Simulation summary

Zr8Zn (space group I4/mmm) by r²SCAN -> elastic constant (C11) 143 GPa, elastic constant (C12) 59.3 GPa, elastic constant (C13) 76.8 GPa, elastic constant (C33) 109 GPa, elastic constant (C44) 49.7 GPa, elastic constant (C66) 15.9 GPa
Sn (tin) (space group #141) by r²SCAN (remark: elastically unstable) -> elastic constant (C11) 72.6 GPa, elastic constant (C12) 40.4 GPa, elastic constant (C13) 33.6 GPa, elastic constant (C33) 93.3 GPa, elastic constant (C44) -14.8 GPa, elastic constant (C66) 39.9 GPa
CuNi4Ba2Si4 (space group #12) by r²SCAN -> elastic constant (C11) 164 GPa, elastic constant (C12) 11.4 GPa, elastic constant (C13) 50.5 GPa, elastic constant (C22) 158 GPa, elastic constant (C23) 55.6 GPa, elastic constant (C33) 109 GPa
RuFeBaO6 (space group #149) by r²SCAN+U -> elastic constant (C11) 176 GPa, elastic constant (C12) 105 GPa, elastic constant (C13) 41.0 GPa, elastic constant (C33) 79.0 GPa, elastic constant (C44) 23.3 GPa, elastic constant (C15) -16.7 GPa
RhCoCa2O6 (space group #2) by r²SCAN+U -> elastic constant (C24) 20.7 GPa, elastic constant (C25) 3.0 GPa, elastic constant (C26) 17.7 GPa, elastic constant (C34) 4.1 GPa, elastic constant (C35) 13.7 GPa, elastic constant (C36) 21.4 GPa
PtLa4SeS2 (space group #10) by r²SCAN+rVV10 -> elastic constant (C44) 47.0 GPa, elastic constant (C55) 38.8 GPa, elastic constant (C66) 34.8 GPa, elastic constant (C15) -7.3 GPa, elastic constant (C25) 16.3 GPa, elastic constant (C35) 4.0 GPa
In4Au2Y3 (space group #12) by r²SCAN -> elastic constant (C11) 115 GPa, elastic constant (C12) 76.0 GPa, elastic constant (C13) 33.4 GPa, elastic constant (C22) 141 GPa, elastic constant (C23) 59.1 GPa, elastic constant (C33) 119 GPa
Al2PtRhCo2Mn2 (space group #115) by r²SCAN -> elastic constant (C11) 329 GPa, elastic constant (C12) 68.4 GPa, elastic constant (C13) 149 GPa, elastic constant (C33) 251 GPa, elastic constant (C44) 131 GPa, elastic constant (C66) 52.9 GPa
Y5La3O12 (space group #1) by r²SCAN -> elastic constant (C24) 0.7 GPa, elastic constant (C25) 0.8 GPa, elastic constant (C26) -7.7 GPa, elastic constant (C34) 1.8 GPa, elastic constant (C35) 1.0 GPa, elastic constant (C36) 7.5 GPa
Y6PtTe5 (space group C2/m) by r²SCAN+rVV10 -> elastic constant (C11) 97.4 GPa, elastic constant (C12) 27.0 GPa, elastic constant (C13) 34.8 GPa, elastic constant (C22) 99.1 GPa, elastic constant (C23) 35.5 GPa, elastic constant (C33) 86.8 GPa
C10H16CoO10 (space group #2) by r²SCAN+U+rVV10 -> elastic constant (C45) 1.6 GPa, elastic constant (C46) 0.1 GPa, elastic constant (C56) 2.6 GPa
CaAgO2 (space group C2/m) by r²SCAN -> elastic constant (C11) 164 GPa, elastic constant (C12) 79.9 GPa, elastic constant (C13) 73.2 GPa, elastic constant (C22) 206 GPa, elastic constant (C23) 64.1 GPa, elastic constant (C33) 159 GPa
InBF4 (indium(I) tetrafluoroborate) (space group #62) by r²SCAN -> elastic constant (C44) 2.8 GPa, elastic constant (C55) 5.6 GPa, elastic constant (C66) 7.6 GPa
AgK2P (space group #63) by r²SCAN+rVV10 -> elastic constant (C44) 24.8 GPa, elastic constant (C55) 8.3 GPa, elastic constant (C66) 8.0 GPa
BiFe(BO3)2 (space group R-3) by r²SCAN+U -> elastic constant (C11) 315 GPa, elastic constant (C12) 127 GPa, elastic constant (C13) 112 GPa, elastic constant (C33) 175 GPa, elastic constant (C44) 63.9 GPa, elastic constant (C14) 24.8 GPa
InBa2O3Br (space group #129) by r²SCAN -> elastic constant (C11) 119 GPa, elastic constant (C12) 65.8 GPa, elastic constant (C13) 32.5 GPa, elastic constant (C33) 57.8 GPa, elastic constant (C44) 30.3 GPa, elastic constant (C66) 58.7 GPa